Computed values

We ran PBE on a neutral Zn vacancy in ZnIn2Se4 [I-4] (under -1% of biaxial strain in the (001) plane, 35-atom cell) (remark: doubtful) and found that its total spin magnetic moment of the cell is 0.232 μ_B and its largest atomic spin magnetic moment is 0.051 μ_B.

We ran PBE+rVV10L+U on the point defect Zn_Al (site 2 of 4) in Al4Se3S [P3m1] (1 in every 16 substituted) (remark: doubtful: the moment doesn't fit the electron count, so bands are partly filled on this k-mesh) and found that its total spin magnetic moment of the cell is 0.548 μ_B and its largest atomic spin magnetic moment is 0.027 μ_B.

We ran PBE+D4 on a neutral Cu interstitial in delafossite LaCuO2 [R-3m] (under -1.5% of biaxial strain in the (0001) plane (on the ordered crystal's own axes), 28-atom cell) and found that its total spin magnetic moment of the cell is 1 μ_B and its largest atomic spin magnetic moment is 0.259 μ_B.

We ran PBEsol on Sn substituting for In (site 1 of 2) in In2GaAlS6 [R3] (1 in 6) (remark: doubtful) and found that its total spin magnetic moment of the cell is 0.249 μ_B and its largest atomic spin magnetic moment is 0.045 μ_B.

We ran PBE+D3(BJ) on Ge substituting for P (next to 1 Al and 3 Ga) in GaAlP2 [R3m] (under +4.5% of biaxial strain in the (0001) plane ({111} on the underlying cubic axes), 1 in 14) and found that its total spin magnetic moment of the cell is 0.926 μ_B and its largest atomic spin magnetic moment is 0.084 μ_B.

We ran PBEsol on the point defect As_S (7-fold site) in K6ZnS4 [P63mc] (x_As = 6.25%) and found that its total spin magnetic moment of the cell is 1 μ_B and its largest atomic spin magnetic moment is 0.258 μ_B.

When the point defect Fe_Ti (site 1 of 2) in BST50 [Cm] (1 in every 6 substituted) is calculated with PBEsol, the total spin magnetic moment of the cell is 2 μ_B and the largest atomic spin magnetic moment is 1.659 μ_B.

When the neutral point defect V_W (next to 3 Se and 3 Te) in W2Mo2SeTe7 [P3m1] (supercell of 36 atoms) is calculated with LDA (remark: doubtful), the total spin magnetic moment of the cell is 0.004 μ_B.

We ran r²SCAN on the neutral point defect In_As in In3P2As [Pmm2] (supercell of 24 atoms) (remark: doubtful: the moment doesn't fit the electron count, so bands are partly filled on this k-mesh) and found that its total spin magnetic moment of the cell is 0.783 μ_B and its largest atomic spin magnetic moment is 0.122 μ_B.

We ran PBE on the neutral point defect V_Al (site 4 of 7) in Al7P2As5 [R3m] (supercell of 56 atoms) (remark: doubtful: the moment doesn't fit the electron count, so bands are partly filled on this k-mesh) and found that its total spin magnetic moment of the cell is 1.222 μ_B and its largest atomic spin magnetic moment is 0.260 μ_B.

When the neutral point defect Te_i in Ge2Sc2Te5 [P-3m1] (supercell of 36 atoms) is calculated with r²SCAN (remark: doubtful), the total spin magnetic moment of the cell is 2 μ_B and the largest atomic spin magnetic moment is 0.545 μ_B.

When Zr substituting for Sc (site 1 of 2) in GaSc3O6 [R-3] (1 in 12) is calculated with PBE (remark: doubtful), the total spin magnetic moment of the cell is 0.315 μ_B and the largest atomic spin magnetic moment is 0.035 μ_B.

When the neutral point defect H_i in GaAl2PAs2 [Pm] (supercell of 24 atoms) is calculated with PBE (remark: doubtful), the total spin magnetic moment of the cell is 0.258 μ_B and the largest atomic spin magnetic moment is 0.044 μ_B.

We ran WC on the point defect In_Cd in CdZn3S4 [P3m1] (1 in every 4 substituted) (remark: doubtful: the moment doesn't fit the electron count, so bands are partly filled on this k-mesh) and found that its total spin magnetic moment of the cell is 0.563 μ_B and its largest atomic spin magnetic moment is 0.181 μ_B.

When the point defect P_O (site 8 of 8) in Hf3ZrO8 [P1] (1 in every 16 substituted) is calculated with PBE, the total spin magnetic moment of the cell is 1 μ_B and the largest atomic spin magnetic moment is 0.357 μ_B.

When N substituting for O (site 1 of 2) in Mg2SiO4 [P-3m1] (1 in 24) is calculated with PBEsol, the total spin magnetic moment of the cell is 1 μ_B and the largest atomic spin magnetic moment is 0.435 μ_B.